{"formula": "InAl3P4", "sg": "R3m", "xc": "DFT-r2SCAN", "cell parameter a [angstrom]": 3.947, "cell length c [angstrom]": 38.74}